clean Si(001)-(2×1) surface, band of the bend of GeH bonded to three Si (2 modes per cell) at the reacting site after the step SiH2Cl2(g) → SiHCl2* + H* (at neighbouring atoms of two dimers in one row (bare Ge and bare Ge)), slab model with a cell area of 2.4 nm² / rev-vdW-DF2 (remark: not checked against measurements; the product may have lower forms) / integrated IR absorption intensity per cell, polarised along the surface normal 0.1 km/mol